Computed values

Compound, Case, Method, Remark, Decadic logarithm of the reactive sticking coefficient at 300 °C in the absence of blocking by the layer
reaction Rh(acac)3* → Rh(CH3C(O)CHC(CH2)O)(acac)2* + H* on Rh(111) precovered with 5.7 CO per nm², "1.57 nm² cell, acac: acetylacetonate", harmonic transition-state theory on rev-vdW-DF2, "this method missed its lab check on clean surfaces' barriers; any barrier to entering the layer is left out; may be too fast, as any rise to the separated fragments isn't counted", 0.0
MoOCl4* → MoOCl3* + Cl* on Mo(110) precovered with 8.0 Cl/nm², slab cell with a surface area of 1.12 nm², harmonic transition-state theory on optB88-vdW//rev-vdW-DF2, "the same calculation in rev-vdW-DF2 missed its lab check on clean surfaces' barriers; the layer rearranges into a higher form than its reference, and a lower one may exist; any barrier to entering the layer is left out; only an estimate, as no saddle converged; may be too fast, as any rise to the separated fragments isn't counted", 0.0
reaction Al(CH3)3* → Al(CH3)2* + CH3* on Al-terminated θ-CuAl2(001) precovered with 1.6 hfac per nm², "1.83 nm² cell, hfac: hexafluoroacetylacetonate", harmonic transition-state theory on rev-vdW-DF2, "this method missed its lab check on clean surfaces' barriers; the barrier may be far too high, as the path may not begin at the reactant's lowest pose; the surface itself rearranges; the layer rearranges into a higher form than its reference, and a lower one may exist; may be too fast, as any rise to the separated fragments isn't counted", -1.6
reaction Ru(EtCp)2* → Ru(cyclo[C(CHCH3)CHCHCHCH])(EtCp)* + H* on Ru(0001) precovered with 7.5 O per nm², slab cell with a surface area of 1.59 nm², harmonic transition-state theory on r2SCAN+rVV10//rev-vdW-DF2, "the same calculation in rev-vdW-DF2 missed its lab check on clean surfaces' barriers; the barrier may be too high, as the path starts above the reactants' lowest state; any barrier to entering the layer is left out; may be too fast, as any rise to the separated fragments isn't counted", 0.0
*SiH(CH3)3 → *Si(CH3)3 + *H on Ir(111) predosed with fluorine to 11.6 atoms nm⁻², slab cell with a surface area of 1.03 nm², harmonic transition-state theory on r2SCAN+rVV10//rev-vdW-DF2, "the same calculation in rev-vdW-DF2 missed its lab check on clean surfaces' barriers; any barrier to entering the layer is left out; may be too fast, as any rise to the separated fragments isn't counted", 0.0